- Pd<sub>3</sub>B [Pnma], (021)-oriented surface: RPBE surface energy 1.18 J/m²
- TbDy₂Pd [Pnma], (010) face: DFT-r2SCAN surface energy 1.12 J/m²
- Zr<sub>4</sub>BiTe<sub>3</sub> [Pmmn], (001)-oriented surface: DFT-r2SCAN surface energy 0.09 J/m²
- CuAg<sub>7</sub>La<sub>8</sub>O<sub>16</sub> [P-1], (210)-oriented surface: DFT-r2SCAN surface energy 0.57 J/m²
- Zn<sub>2</sub>MgS<sub>3</sub> [Cmc2<sub>1</sub>], (110)-oriented surface: r2SCAN+rVV10 surface energy 0.65 J/m²
- CaGeB<sub>2</sub>O<sub>6</sub> [R-3], (10-17)-oriented surface: DFT-r2SCAN surface energy 0.99 J/m²
- Ni<sub>3</sub>Th<sub>3</sub>Ge<sub>4</sub> [I-43d], (211)-oriented surface, nonmagnetic calculation: DFT-r2SCAN surface energy 1.36 J/m²
- rock-salt lead selenide, (100)-oriented surface: r2SCAN+rVV10 surface energy 0.38 J/m²